First-principles data

crystal  space group  system  functional  remark  result  measured
Lu2InSi2  Immm  on the lattice of Lu2AlSi2  HSEsol+SOC  -  density of states within about 0.2 eV of the Fermi level 0.285 states/eV per atom  -
Ru2PtNiAl4  P4mm  on the lattice of Ru2CoNiAl4  r²SCAN  -  density of states within about 0.2 eV of the Fermi level 0.346 states/eV per atom; shear modulus (Hill average) 121.7 GPa; Young's modulus (Hill average) 315.3 GPa; elastic constant C11 377.8 GPa; elastic constant C12 210.3 GPa; elastic constant C13 180.4 GPa  -
Np2Rh2Sn  P4/mbm  -  HSE06  -  net moment 1.49 μB per atom  -
CsNa2PO4  I-42m  -  PBEsol  -  bulk modulus 49 GPa  -
ScIrAl  P-62m  -  PET-OMat-S (machine-learned potential)  doubtful: it relaxed to a cell whose proportions differ from the given one's by over 8%  bulk modulus 134 GPa  -
Pt2NiAgAl6  P3m1  -  PBEsol  -  energy of formation -0.66 eV per atom  -
Pd2PtNi9  P4/mmm  -  PBEsol  -  density of states within about 0.4 eV of the Fermi level 1.502 states/eV per atom; spin polarisation near the Fermi level -58.55 %; largest spin moment on one atom 0.711 μB  -
ZnNbF6  Fm-3m  -1.5% (001) biaxial strain  PET-MAD-S 1.6 (machine-learned potential)  -  energy relative to the unstrained cell 5.052 meV/atom; mean in-plane stress, positive in tension -3.622 GPa  -
Sr2RuAlO6  Fm-3m  -1% (001) biaxial strain  BEEF-vdW  not the ground state  density of states within about 0.2 eV of the Fermi level 0.145 states/eV per atom; spin polarisation near the Fermi level 24.05 %; largest spin moment on one atom 1.849 μB; energy relative to the unstrained cell 2.401 meV/atom; mean in-plane stress, positive in tension -3.011 GPa  -
Pd2Co3Pt2Ni  I-4m2  +1.5% (100) biaxial strain  PBEsol  -  spin polarisation near the Fermi level -65.60 %; largest spin moment on one atom 1.928 μB; energy relative to the unstrained cell 5.058 meV/atom; mean in-plane stress, positive in tension 4.074 GPa  -
Rh3AgCu4  Cm  -  PBEsol  -  volume 13.0 Å³ per atom  -
Cu5Ge  R32  -  r²SCAN  -  lowest optical phonon at the zone centre (negative if imaginary) 106.0 cm⁻¹  -
Au2Ag3NiIn2  Amm2  -  r²SCAN  -  density 12.04 g/cm³; mean distance to the nearest neighbour 2.842 Å; lattice constant a 4.674 Å; lattice constant b 5.781 Å; lattice constant c 10.27 Å; mean distance from the Ag site to its 12 nearest neighbours 2.908 Å  -
Ga2Bi2Se5  P-3m1  -  r²SCAN  doubtful: it includes the strain energy of another functional's geometry  energy of formation -0.39 eV per atom  -
C8H6Te2  P2_1/c  -  DD-r2SCANH  -  computed smallest direct gap 3.779 eV  -
AgAuNiSn  P3m1  -  PBEsol  -  volume 17.0 Å³ per atom  -
MnTeS2  R-3m  +1% (0001) biaxial strain  PBEsol  -  energy relative to the unstrained cell 1.790 meV/atom; mean in-plane stress, positive in tension 1.518 GPa  -
W2Ta2C3  C2/m  -  r²SCAN  -  density of states within about 0.2 eV of the Fermi level 0.303 states/eV per atom; shear modulus (Hill average) 173.4 GPa; Young's modulus (Hill average) 440.9 GPa; Poisson's ratio (Hill average) 0.271; longitudinal speed of sound in a polycrystal 5.971 km/s; transverse speed of sound in a polycrystal 3.348 km/s  -
KSiO2H  Cmcm  -  mBJ  -  mean electron mass 1.46 electron masses  -
TiNi4Ag  F-43m  external pressure of 10 GPa  r²SCAN  -  volume 11.7 Å³ per atom  -
Ba2CaSb2  P-3m1  -  PBEsol  -  computed smallest direct gap 0.528 eV  -
SnNb2O6  C2/c  +4.5% (001) biaxial strain  PET-MAD-S 1.6 (machine-learned potential)  -  energy relative to the unstrained cell 31.49 meV/atom; mean in-plane stress, positive in tension 8.233 GPa  -
CdSiO3  R-3  -  LDA  doubtful: it includes the strain energy of another functional's geometry  energy of formation -2.49 eV per atom  CdSiO3 (monoclinic, P21/c): formation enthalpy = -2.465 eV/atom (298 K)
Ba2Fe2OSe2H2  I4/mmm  -  PBEsol  -  energy of formation -0.88 eV per atom  -
Ti3Mo2C2N3  R3m  -  WC  -  density of states within about 0.2 eV of the Fermi level 0.449 states/eV per atom  -
In5AlP4Sb2  Cm  uniaxially strained by +1% along [010], zero transverse strain  HSE06  -  computed band gap 0.46 eV  -
hexagonal Ce2O3  -  -4.5% (11-20) biaxial strain  MS-PBEl  -  net moment 0.40 μB per atom  -
La2CI2  P-3m1  -  SevenNet-l3i5+D3(BJ) (machine-learned potential)  -  bulk modulus 29 GPa  -
La4ZnAg2In  R-3m  -  PET-MAD-S 1.6 (machine-learned potential)  -  energy of formation -0.38 eV per atom  -
Hf3Te2  I4/mmm  +2.25% uniaxial deformation along [100]  vdW-DF2  -  volume 28.2 Å³ per atom  -
Ca2MnSbO6  C2/m  +3.6% [001]/[010] shear strain  r2SCAN+rVV10  not the ground state  mean electron mass 1.19 electron masses  -
V2MoC2  Cmc2_1  -  r²SCAN  -  energy of formation -0.46 eV per atom  -